Computed values

1. Sc4Hf4Ni2Al9 [P-6m2], no spin: r2SCAN density 6.27 g/cm³, cohesive energy of the solid 4.91 eV/atom, DOS at the Fermi level 0.83 per eV per atom
2. H2Na4O4 [I4/mmm]: r2SCAN+rVV10 density 2.20 g/cm³, E_hull (compound itself excluded from the hull) 82 meV per atom, cohesive energy of the solid 3.35 eV/atom
3. B4UV [Cmmm]: r2SCAN density 9.16 g/cm³, DOS at the Fermi level 0.38 per eV per atom
4. CMgSc2 [P-3m1]: r2SCAN density 2.74 g/cm³, E_hull (compound itself excluded from the hull) -6 meV per atom, cohesive energy of the solid 4.79 eV/atom, DOS at the Fermi level 0.57 per eV per atom
5. Pr3Ru3I [P-62m]: r2SCAN density 6.74 g/cm³, E_hull (compound itself excluded from the hull) 64 meV per atom, DOS at the Fermi level 0.79 per eV per atom
6. Ag2MnO6Te [Imm2]: PBE density 6.32 g/cm³, E_hull (compound itself excluded from the hull) 59 meV per atom, cohesive energy of the solid 3.86 eV/atom
7. ordered Cs0.75Li0.25Sn [Cmcm]: r2SCAN density 3.80 g/cm³, E_hull (compound itself excluded from the hull) 55 meV per atom, cohesive energy of the solid 2.45 eV/atom
8. Li2Mg4MnNiO8 [C2/m]: r2SCAN+rVV10 density 4.23 g/cm³, E_hull (compound itself excluded from the hull) 107 meV per atom, cohesive energy of the solid 5.03 eV/atom
9. HfNCl [R-3m]: PBE density 6.55 g/cm³, E_hull (compound itself excluded from the hull) -142 meV per atom, cohesive energy of the solid 6.21 eV/atom
10. BiFeO3 [I2_13]: r2SCAN+U density 6.91 g/cm³, E_hull (compound itself excluded from the hull) 283 meV per atom [measured: BiFeO3 (R3c): density = 8.31 g/cm³ (polycrystal, pycnometer)]
11. ordered Hf0.75Zr0.25Os [I4/mmm]: r2SCAN density 16.77 g/cm³, E_hull (compound itself excluded from the hull) 1 meV per atom, cohesive energy of the solid 7.89 eV/atom, DOS at the Fermi level 0.13 per eV per atom
12. BrPbU [P4/nmm]: r2SCAN+rVV10 density 10.06 g/cm³, E_hull (compound itself excluded from the hull) 204 meV per atom, cohesive energy of the solid 4.17 eV/atom, DOS at the Fermi level 0.31 per eV per atom